DFT results

Q: What does r2SCAN give for Ba2In2O5 in Ima2 (+2% biaxial strain in the (001) plane, other dimensions held)?
A: The strain-induced change in total energy is 9.875 meV/atom and the average in-plane normal stress (+ tensile, − compressive) is 4.423 GPa.

Task: estimate the optB86b-vdW result for hexagonal Ni5Ta in No. 189 (uniaxial strain ε = -4.5% along [0001]).
Answer: strain-induced change in total energy 22.86 meV/atom and stress along the uniaxial loading direction (positive for tension) -14.04 GPa

Task: estimate the r2SCAN result for hexagonal La2O3 in P-3m1 (+5.4% shear strain between [1-100] and [0001]).
Answer: strain-induced change in total energy 9.797 meV/atom and shear stress 3.550 GPa

Q: What does r2SCAN give for tetragonal CaH6Mg2 in No. 123 ((110) biaxial strain, ε = +2.4%)?
A: The strain-induced change in total energy is 4.451 meV/atom and the average in-plane normal stress (+ tensile, − compressive) is 2.449 GPa.

Task: estimate the rigid-ion Morse (force field) result for zinc aluminate spinel in No. 227 (uniaxial strain ε = -0.75% along [110]).
Answer: strain-induced change in total energy 0.403 meV/atom and stress along the uniaxial loading direction (positive for tension) -1.858 GPa

Task: estimate the PET-OMat-S (machine-learned potential) result for tetragonal Ga2InP3 in No. 119 ((001) biaxial strain, ε = +1.2%).
Answer: strain-induced change in total energy 2.102 meV/atom and average in-plane normal stress (+ tensile, − compressive) 1.223 GPa

Q: What does LDA give for tetragonal GeP4SnZn2 in No. 82 (+3.6% [100]/[001] shear strain)?
A: The strain-induced change in total energy is 5.259 meV/atom and the shear stress is 2.302 GPa.

Task: estimate the GAM result for trigonal AsGa6P2Sb3 in No. 156 (uniaxial strain ε = +1.2% along [0001]).
Answer: strain-induced change in total energy 1.247 meV/atom and stress along the uniaxial loading direction (positive for tension) 1.266 GPa

Task: estimate the PBEsol result for tetragonal AsB2P in No. 122 (uniaxial strain ε = -4.5% along [110]).
Answer: strain-induced change in total energy 29.62 meV/atom and stress along the uniaxial loading direction (positive for tension) -17.46 GPa

Q: What does r2SCAN give for orthorhombic GeSi2 in No. 74 (uniaxial strain ε = -0.5% along [010])?
A: The strain-induced change in total energy is 0.293 meV/atom and the stress along the uniaxial loading direction (positive for tension) is -0.835 GPa.

Task: estimate the SCAN+rVV10 result for rhombohedral CdMg3S3Te in No. 160 (uniaxial strain ∥ [11-20]: +1%, transverse dimensions constant).
Answer: strain-induced change in total energy 1.070 meV/atom and stress along the uniaxial loading direction (positive for tension) 0.721 GPa

Q: What does rMS-RPBEl give for hexagonal C2SiTi in No. 186 ((10-10) in-plane biaxial strain of -4.5%, no out-of-plane cell relaxation)?
A: The strain-induced change in total energy is 67.43 meV/atom and the average in-plane normal stress (+ tensile, − compressive) is -21.71 GPa.

Task: estimate the WC result for KIF2 in P63/mmc (+3% biaxial strain in the (10-10) plane, other dimensions held).
Answer: strain-induced change in total energy 6.235 meV/atom and average in-plane normal stress (+ tensile, − compressive) 1.170 GPa

Task: estimate the r2SCAN+rVV10 result for rhombohedral Cd4MgS2Se3 in No. 160 (uniaxial strain ε = -3% along [0001]).
Answer: strain-induced change in total energy 4.652 meV/atom and stress along the uniaxial loading direction (positive for tension) -1.818 GPa

Q: What does r2SCAN give for Sr2HfPtO6 in C2/m (+1.5% biaxial strain in the (001) plane)?
A: The strain-induced change in total energy is 4.661 meV/atom and the average in-plane normal stress (+ tensile, − compressive) is 3.817 GPa.

Q: What does PBEsol give for rhombohedral KNbO3 in R3m (+2% biaxial strain in the (11-20) plane, other dimensions held)?
A: The strain-induced change in total energy is 8.821 meV/atom and the average in-plane normal stress (+ tensile, − compressive) is 5.083 GPa.

Q: What does optB88-vdW give for MgBi2O6 in P42/mnm (+3% uniaxial strain along [001])?
A: The strain-induced change in total energy is 6.758 meV/atom and the stress along the uniaxial loading direction (positive for tension) is 5.368 GPa.

Q: What does r2SCAN give for AgAlTe2 in I-42d (-0.8% uniaxial strain along [110])?
A: The strain-induced change in total energy is 0.293 meV/atom and the stress along the uniaxial loading direction (positive for tension) is -0.384 GPa.

Q: What does Stillinger-Weber (force field) give for trigonal SSeZn2 in No. 156 (uniaxial strain ε = +0.75% along [0001])?
A: The strain-induced change in total energy is 0.442 meV/atom and the stress along the uniaxial loading direction (positive for tension) is 0.950 GPa.

Q: What does r2SCAN+rVV10 give for beta-arsenic(III) telluride in No. 166 ((0001) in-plane biaxial strain of +1.6%, no out-of-plane cell relaxation)?
A: The strain-induced change in total energy is 5.018 meV/atom and the average in-plane normal stress (+ tensile, − compressive) is 1.790 GPa.

Task: estimate the PBEsol result for 8H-zinc(II) sulfide in No. 186 ((11-20) biaxial strain, ε = -0.8%).
Answer: strain-induced change in total energy 1.061 meV/atom and average in-plane normal stress (+ tensile, − compressive) -1.103 GPa

Task: estimate the r2SCAN result for orthorhombic InN3ScY in No. 44 ((001) in-plane biaxial strain of -1.5%, no out-of-plane cell relaxation).
Answer: strain-induced change in total energy 8.955 meV/atom and average in-plane normal stress (+ tensile, − compressive) -7.261 GPa

Task: estimate the rev-vdW-DF2 result for CdI2-type silicon(IV) sulfide (uniaxial strain ε = -0.5% along [11-20]).
Answer: strain-induced change in total energy 0.301 meV/atom and stress along the uniaxial loading direction (positive for tension) -0.969 GPa

Task: estimate the r2SCAN result for tetragonal Mg2SeTe in No. 122 ((001) in-plane biaxial strain of +2.4%, no out-of-plane cell relaxation).
Answer: strain-induced change in total energy 9.426 meV/atom and average in-plane normal stress (+ tensile, − compressive) 2.013 GPa

Task: estimate the PBEsol result for monoclinic FO3SeY in No. 11 (uniaxial strain ε = +0.75% along [100]).
Answer: strain-induced change in total energy 0.424 meV/atom and stress along the uniaxial loading direction (positive for tension) 1.101 GPa

Q: What does r2SCAN+D3(BJ)-ATM give for monoclinic S3Se2TeZr3 in No. 8 ((001) biaxial strain, ε = +0.75%)?
A: The strain-induced change in total energy is 1.147 meV/atom and the average in-plane normal stress (+ tensile, − compressive) is 0.993 GPa.

Task: estimate the PET-MAD-S 1.6 (machine-learned potential) result for Li2RaGeSe4 in I-42m (+0.8% biaxial strain in the (001) plane).
Answer: strain-induced change in total energy 0.514 meV/atom and average in-plane normal stress (+ tensile, − compressive) 0.368 GPa

Task: estimate the PET-OMat-S (machine-learned potential) result for trigonal Pd2Tl3 in No. 164 ((10-10) biaxial strain, ε = -0.8%).
Answer: strain-induced change in total energy 0.609 meV/atom and average in-plane normal stress (+ tensile, − compressive) -0.544 GPa

Q: What does r2SCAN give for Pb2Sb2O4BrCl in Amm2 (+1.6% uniaxial strain along [001], other dimensions held)?
A: The strain-induced change in total energy is 0.791 meV/atom and the stress along the uniaxial loading direction (positive for tension) is 0.796 GPa.

Task: estimate the r2SCAN result for tetragonal Cd2OTe in No. 122 ((001) biaxial strain, ε = +1.5%).
Answer: strain-induced change in total energy 1.180 meV/atom and average in-plane normal stress (+ tensile, − compressive) 0.514 GPa

Q: What does r2SCAN give for tetragonal CuLa2LiO2S2 in No. 115 ((100) biaxial strain, ε = +1.6%)?
A: The strain-induced change in total energy is 4.319 meV/atom and the average in-plane normal stress (+ tensile, − compressive) is 2.466 GPa.

Task: estimate the PET-OMat-S (machine-learned potential) result for rhombohedral cadmium carbodiimide (CdCN2) in No. 166 ((11-20) in-plane biaxial strain of +3%, no out-of-plane cell relaxation).
Answer: strain-induced change in total energy 16.70 meV/atom and average in-plane normal stress (+ tensile, − compressive) 6.018 GPa